First-principles data

Q: What does r²SCAN+rVV10 give for Mo3WSe2S6 [P-6m2, #187]?
A: The average Bader volume of W is 13.7 Å³, the average Bader volume of Mo is 12.5 Å³, the average Bader volume of Se is 22.7 Å³ and the average Bader volume of S is 21.2 Å³.

Q: What does r2SCAN give for Ni4GdSi [Cmmm, #65]?
A: The average Bader volume of Gd is 15.7 Å³, the average Bader volume of Ni is 12.9 Å³ and the average Bader volume of Si is 13.3 Å³.

Q: What does r2SCAN give for NiFe2Ta [P4/mmm, #123]?
A: The average Bader volume of Ta is 13.1 Å³, the average Bader volume of Fe is 12.0 Å³ and the average Bader volume of Ni is 12.6 Å³.

Q: What does r2SCAN give for CaYCo [C2/m]?
A: The average Bader volume of Ca is 19.7 Å³, the average Bader volume of Y is 33.1 Å³ and the average Bader volume of Co is 29.3 Å³.